DFT results

the reaction H2* → 2 H* on Ru(0001) precovered with 1.9 acac per nm², 1.59 nm² cell, acac: acetylacetonate by RPBE//rev-vdW-DF2 (remark: an adsorbed state may be short-lived) → intrinsic activation energy of the surface step, from the adsorbed reactant 0.11 eV